At the ωB97X-D3(BJ) level, gaseous SF3Cl⁺ (doublet, in loosely held pieces, cation of: chlorotrifluorosulfur) shows a ZPE correction of 0.284 eV, a lowest harmonic vibrational frequency of 87 1/cm and a highest harmonic frequency ω_max of 993 1/cm.
According to PBEsol ΔSCF on r2SCAN+rVV10 geometries, a surface Si atom (bonded to 3 O, and to O of the adsorbate; 1.5 Å below the adsorbate-free surface's top heavy atom) beside reacted BuPO3H2 (split into C4H10O3P (on Si) and H (on O)) on dried a-SiO2 slab with a free OH coverage of 1.4 nm⁻² and strained Si exposed at the surface (surface concentration Γ = 0.69 nm⁻²) (remark: its lab check passed, but had no case like this; one small patch, and a learned potential made the glass; the surface is metastable, as it has a lower form; other products may be lower) has a Si 2p3/2 BE (vs. E_vac of the adsorbate-free surface, one-point calibration to experiment) of 108.90 eV and a Si 2p3/2 chemical shift referenced to the substrate's own Si 2p3/2 line of 0.33 eV.
According to LAK on r2SCAN geometries, a Zn atom (bonded to 4 O; 3.72 Å from the defect) at interstitial H (charge -1; as H on metal; nearest metals Zn at 1.6 Å, Zn at 1.7 Å, In at 2.3 Å, Ga at 3.3 Å and Zn at 3.5 Å) in InGaZnO4 in a low-density amorphous state at 5.53 g/cm³ (remark: such values missed their lab check; a learned potential made the glass; usually not the lowest form at this charge) has a QCC C_Q for Zn-67 of 29.8 MHz.
According to RPBE on r2SCAN+rVV10 geometries, clean NiSi(010) (Pnma setting, b the shortest axis) (remark: the thin slab distorts; the surface is metastable, as it has a lower form) has a work function φ of 4.54 eV.
At the harmonic transition-state theory on optB88-vdW//rev-vdW-DF2 level, Mo(HBr)(NH)* dissociation to Mo(NH)* + HBr* on β-Mo2N(001) (Mo/N termination) (remark: the same calculation in rev-vdW-DF2 missed its lab check on barriers) shows a 200 °C forward rate constant, log10(k/s⁻¹) of 9.6, a 300 °C forward rate constant, log10(k/s⁻¹) of 10.2 and a 400 °C forward rate constant, log10(k/s⁻¹) of 10.5.
According to rev-vdW-DF2, HN(CH3)2 adsorbed on the Si-terminated (112) surface of tetragonal MoSi2 (remark: this method missed its lab check) has an adsorption energy E_ads (negative = bound) of -1.41 eV and an E_f [CH4(g)/NH3(g)/H2(g) reference] of 0.48 eV.
According to r2SCAN meta-GGA, silicon diffusing interstitially in hexagonal TiB2 (space group P6/mmm) has a silicon Bader net charge in the minimum-energy state of 1.53 e, a magnetic moment of the silicon atom in the minimum-energy configuration of 0.0 Bohr magnetons, a relaxation volume in the lowest-energy state of 18.2 Å³, a nearest silicon-boron separation in the lowest-energy state of 1.90 angstrom and a nearest silicon-titanium separation in the lowest-energy state of 2.42 angstrom.
According to r2SCAN meta-GGA, vacancy-compensated N-doped tetragonal HfO2 (P42/nmc), with N on 3.12% of anion sites and vacancies on 1.56% of O sites (fully relaxed Hf32O61N2 supercell) (remark: not checked against measurements; the tetragonal cell is distorted, and is tetragonal only on average) has a smallest of the three pseudocubic lattice parameters of 5.068 angstrom, an intermediate pseudocubic lattice constant of 5.085 angstrom and a pseudocubic long-axis length of 5.177 angstrom.
According to HSE06 ΔSCF on r2SCAN+rVV10 geometries, a Zr atom (bonded to 4 Cl, and to F and O of the surface) of intact adsorbed ZrCl4 on amorphous Al2O3 with 7.2 F per nm² (coverage 0.90 per nm²) (remark: not checked against measurements; one small patch, and a learned potential made the glass; the surface is metastable, as it has a lower form; a bond of the surface opens; less sure for a transition metal in a compound) has a Zr 3d5/2 binding energy shift relative to Zr bonded to 4 Cl in gas-phase ZrCl4 of -0.48 eV.
According to r2SCAN+rVV10 on rescaled PBEsol geometries, a kink in a densely packed, square-faceted step of type A on the (111) facet of cubic Cu (space group Fm-3m) (from the unreconstructed (659) vicinal surface, kink spacing 8.8 Å, terrace width 8.3 Å) (remark: this method missed its lab check) has a kink creation energy of 139 meV, an average distance between independent, thermally generated kinks as estimated at 25 °C of 28 nm, an average distance between independent, thermally generated kinks as estimated at 200 °C of 4.1 nm and an average distance between independent, thermally generated kinks as estimated at 400 °C of 1.6 nm.
According to r2SCAN-D4/SMD//B3LYP-D4, the aqueous oxidation of the Si-H bond of Si(NH2)3-H (a cluster model of hydrogen-rich nitride or polysilazane) by HO2⁻ (stepwise oxidation mechanism, 3 additional explicit waters, etchant concentration 1 mol/L) (remark: this method missed its lab check) has a Δ‡G at 25 °C (greatest increase from the reactants or any preceding local minimum) of 45.2 kJ/mol and a log10(k_Eyring/s⁻¹) per bond at 25 °C with 1 mol/L etchant of 4.9.
According to PBEsol + Boltzmann transport with electron-phonon scattering, Li2CuSn (space group F-43m) (remark: the same calculation in r2SCAN missed its lab check on Hall coefficients for a constant mean free path) has an ordinary Hall effect (OHE) coefficient at 295 K (weak field, negative for electrons) of 1.99 ×10⁻¹⁰ m³/C and a μ_Hall (T = 295 K, e-ph scattering only) of 29 cm² V⁻¹ s⁻¹.
At the HSE06+D3(BJ)//r2SCAN+rVV10 level, 4-atom Co nanocluster on adsorbate-free beta-Si3N4(0001) (unreacted with the surface) (remark: the same calculation in r2SCAN+rVV10 missed its lab check; an atom lies within the surface; the program warned about an electronic state; the surface is metastable, as it has a lower form) shows an energy of the heaped or upright form less the flat-lying form of 0.16 eV.
At the scalar-relativistic r2SCAN level, an isolated system of one neutral argon atom and one neutral potassium atom (state: lowest found, energy reference: free atoms) (remark: not checked against measurements) shows a two-body interaction energy at 1 Å separation of 95.33 eV, a two-body interaction energy at 1.1 Å separation of 67.00 eV, a two-body interaction energy at 1.2 Å separation of 49.29 eV, a two-body interaction energy at 1.3 Å separation of 36.94 eV, a two-body interaction energy at 1.4 Å separation of 27.22 eV and a two-body interaction energy at 1.5 Å separation of 20.02 eV.
At the r2SCAN+rVV10 level, a free-standing (110) film of 7 cation layers cut from zinc blende (F-43m) ZnO (Miller indices referred to a 4.5 × 4.5 × 4.5 Å cell, clean surface) (remark: not checked against measurements) shows a layer-averaged bond length for cation layer 1 (layer 1 outermost, both faces averaged) of 1.877 angstrom, a layer-averaged bond length for cation layer 2 (layer 1 outermost, both faces averaged) of 1.968 angstrom, a layer-averaged bond length for cation layer 3 (layer 1 outermost, both faces averaged) of 1.971 angstrom and a layer-averaged bond length for cation layer 4 (layer 1 outermost, both faces averaged) of 1.969 angstrom.
At the ωB97M-V//ωB97X-D3(BJ) level, gaseous Sn(allyl)⁻ (rearranged, anion of: (allyl)tin) shows a spin multiplicity of the ground state of 3.
At the RPBE//r2SCAN+rVV10 level, the etch step SF6(g) → F (on 1 Zr) + F (on 2 Zr) + SF4 (on 1 Zr), where the SF4 is held only through its F, with no bond from its S to the surface (SF6 breaking its S-F bond) on bare monoclinic ZrO2(-111) (1.33 nm² cell) (remark: not checked against measurements; its electronic state is in doubt; the path was followed in a higher electronic state) shows an activation energy Ea, referenced to the adsorbed state of 1.12 eV, a transition-state energy relative to the separated reactants of 1.42 eV, a barrier height for the reverse reaction of 0.71 eV and an effective barrier, defined as the largest rise from any state to a later state of 1.42 eV.
According to scalar-relativistic r2SCAN, an isolated system of one neutral ruthenium atom and one neutral rhenium atom (most stable electronic state found within the spin-unrestricted approach) has a difference between the numbers of majority- and minority-spin electrons at 0.4 Å of 3, a difference between the numbers of majority- and minority-spin electrons at 0.45 Å of 5, a difference between the numbers of majority- and minority-spin electrons at 0.5 Å of 5, a difference between the numbers of majority- and minority-spin electrons at 0.6 Å of 5, a difference between the numbers of majority- and minority-spin electrons at 0.7 Å of 5 and a difference between the numbers of majority- and minority-spin electrons at 0.9 Å of 3.
At the r2SCAN meta-GGA level, a pair made of substitutional gold and substitutional antimony (Au_Si–Sb_Si) in diamond cubic Si (total spin moment of 2 μB in the 0 charge state and 1 μB in the -1 charge state) (remark: the spin is unsure) shows a mass-weighted structural difference ΔQ = (Σ mi ΔR_i²)^½ between charge states 0 and -1 of 2.59 amu^½ Å and a maximum atomic displacement between charge states 0 and -1 of 0.13 angstrom.
According to RPBE//rev-vdW-DF2, iodine abstraction by the Si-terminated NiSi2(111) surface (SiIN(C(CH3)(NCH(CH3)2))(CH(CH3)2)* → SiN(C(CH3)(NCH(CH3)2))(CH(CH3)2)* + I*) has a barrier height from the adsorbed reactant to the transition state of 0.27 eV.
At the ωB97M-V/SMD//B3LYP-D4 level, the breaking of the Si–O bond by aqueous H3PO4 in a Si(NHSiH3)2(OH)-OSiH3 cluster representing silicon oxynitride (1 M etchant, 3 more waters treated explicitly, associative channel) (remark: this method missed its lab check) shows a ΔGRC relative to isolated reactants (T = 25 °C) of 20.3 kJ/mol, a G_rel of the 1st TS (forming Si–O bond, 25 °C, zero at separated reactants) of 45.7 kJ/mol, a free energy of intermediate 1 (adduct) at 25 °C with respect to the separated reactants of 10.3 kJ/mol, a Gibbs energy ΔG of transition state 2 (transfer of hydrogen) relative to the infinitely separated reactants at 25 °C of 25.6 kJ/mol, a relative free energy at 25 °C of the adduct formed as the second intermediate, with the sum of the isolated reactants set to zero of 3.4 kJ/mol and a Gibbs energy ΔG of transition state 3 (silicon–oxygen bond formation) at 25 °C with respect to the reactants at infinite separation of 42.1 kJ/mol.
At the r2SCAN+rVV10 level, SiMe3(OH) adsorbed on bare Ir(111) (coverage 0.98 per nm², intact) shows a shortest interfacial O-Ir bond, adsorbate O to substrate Ir of 2.21 angstrom, a largest change in silicon-oxygen bond length on adsorption of 0.050 angstrom and a largest change in silicon-carbon bond length on adsorption of -0.016 angstrom.
At the r2SCAN meta-GGA level, the Cu vacancy on Al-terminated C2/m CuAl(11-1) (surface atoms displaced to the most stable 1×1 structure found, β = 125° setting) (remark: not checked against measurements; a lower path may exist; another, rearranged cut of this plane is lower; this form of the face wouldn't be stable in equilibrium) shows a harmonic TST attempt frequency for the hop across [1-10] of 46 THz and a TS imaginary frequency, magnitude, across [1-10] of 1.5 THz.
According to ωB97M-V/SMD//B3LYP-D4, the aqueous cleavage of the Si-O bond of Si(CH3)3-OSi(OH)3 (a cluster model of a silylated oxide or low-k film) by water (helped by F⁻) (adduct-free direct pathway, 1 M etchant, 3 added explicit waters) (remark: this method missed its lab check; the change with temperature is unreliable) has a Δ‡G at 80 °C (greatest increase from the reactants or any preceding local minimum) of 124.1 kJ/mol and a log10(k_Eyring/s⁻¹) per bond at 80 °C with 1 mol/L etchant of -5.5.
According to DFT (PBEsol), interstitial N at the metastable form of the coincidence interface of IrAl(110) with O-terminated α-quartz SiO2(0001) (one solute atom per 1.27 nm², matched at 10:6 surface cells, rotated by 0°, SiO2 strained by 1.4% and -0.6%) (remark: the same calculation in r2SCAN missed its lab check; an idealized interface, with no sites tried inside the SiO2; the partner has distorted; the clean interface may be only metastable; the conductor would break within itself first; the fracture surfaces are metastable; the bare oxygen-rich face may have a lower form) has a ΔW_sep per solute atom (Rice-Wang), solute on the IrAl fracture surface, negative for embrittlement of -0.21 eV.
According to PBE0-D3(BJ)/SMD//B3LYP-D4, the breaking of the Ge-Si bond in a cluster model of SiGe, GeHF2-SiH3, on reaction with HF in the aqueous phase (adduct-free direct pathway, 1 M etchant, 3 added explicit waters) (remark: this method missed its lab check) has a ΔGRC relative to isolated reactants (T = 25 °C) of 22.2 kJ/mol, a free-energy barrier from the separated reactants at 25 °C for forming Ge–F and breaking Ge–Si with 3 H transfers of 181.4 kJ/mol and a G(product complex) − G(separated reactants) at 25 °C of 14.5 kJ/mol.
According to r2SCAN + transition-state theory, H_i in a-In-Ga-Zn-O (In:Ga:Zn = 2:1:3) (site-averaged value) (remark: a learned potential made the glass; not checked against measurements) has a log₁₀ Γ (Γ in s⁻¹), minimum-barrier O-to-O proton hop, charge +1, T = 100 °C of 6.8, a log₁₀ Γ (Γ in s⁻¹), minimum-barrier O-to-O proton hop, charge +1, T = 250 °C of 8.4 and a log₁₀ Γ (Γ in s⁻¹), minimum-barrier O-to-O proton hop, charge +1, T = 400 °C of 9.5.
According to PBE0-D3(BJ)//ωB97X-D3(BJ), the ScClI + Cl⁻ channel of DEA to gaseous ScCl2I (remark: not checked against measurements) has a thermodynamic energy threshold E_thr at 0 K of 1.58 eV.
According to HSE06 hybrid DFT, an O atom (bonded to 2 Zr at 2.04 to 2.18 Å and 1 Hf at 2.12 Å; 5.8 Å into the orthorhombic Hf0.5Zr0.5O2 from the interface) in a stack of o-phase Hf0.5Zr0.5O2(100) on an amorphous Al2O3 layer (remark: one small model of the interface; the alloy is an ordered stand-in) has an IAO atomic charge of oxygen in the electronic ground state of -0.80 e.
At the r2SCAN+rVV10 level, a Hf atom (in C10H10ClHf; bonded to 10 C and Cl, and to O of the surface) of the adsorbed product of the step O-H* + HfCp2Cl2 → O-Hf(C5H5)2Cl* + HCl on hydroxylated monoclinic HfO2 (-111) facet with 2.3 terminal OH and 2.3 μ-OH groups per nm² (surface concentration Γ = 0.76 nm⁻²) (remark: the product may have lower forms) shows a shortest Hf–C bond of 2.49 angstrom, a largest bonded Hf–C distance of 2.55 angstrom, a d_Hf-Cl of 2.50 angstrom, a distance from adsorbate Hf to the bonded surface O atom of 1.92 angstrom and a height relative to the topmost heavy atom of the surface before adsorption of 1.8 angstrom.
At the LAK level, tetragonal PtPb4 (space group P4/nbm) (geometry optimized at the r²SCAN level) shows a ballistic conductance per unit area across the (001) plane of 0.431 ×10¹⁵ S/m², a ballistic conductance per unit area across the (100) plane of 0.431 ×10¹⁵ S/m², a ballistic conductance per unit area across the (110) plane of 0.439 ×10¹⁵ S/m², a ballistic conductance per unit area across the (101) plane of 0.454 ×10¹⁵ S/m² and a ballistic conductance per unit area across the (111) plane of 0.454 ×10¹⁵ S/m².
At the optB88-vdW//rev-vdW-DF2 level, surface-bound PO on IrSi (011) in the b < a < c axis setting, Si-terminated (remark: the same calculation in rev-vdW-DF2 missed its lab check) shows an E_f [H2O(g)/PH3(g)/H2(g) reference] of -1.93 eV.